HSE06@PBE gives LiSrGaP2 [I-4m2, No. 119] a theoretical smallest direct gap of 1.571 eV.

PBEsol predicts that CsO3Cl [Pnma] (+3.6% biaxial strain in the (001) plane, other dimensions held) has a theoretical smallest direct gap of 5.596 eV.